Simulation summary

Formula, Case, Theory, Remark, Activation energy Ea with respect to the adsorbed reactant state [eV], ETS (relative to separated reactants) [eV], "Overall activation energy (maximum energy rise from any state to any later state, desorption included) [eV]"
α-cristobalite SiO2(101) with 4.9 single silanols per nm², "etch step (*O)SiF3 + HCOOH(g) → *OH + SiF3(OCHO)(g) (HCOOH breaking the last Si-O back bond; once the site has reacted with 2 HF), 1.63 nm² cell", RPBE//r2SCAN+rVV10, r2SCAN+rVV10 missed its lab check on barriers; a higher saddle may lie on the way; the saddle covers only a later part of the step; the saddle may be that of another motion, 1.42, 1.32, 1.42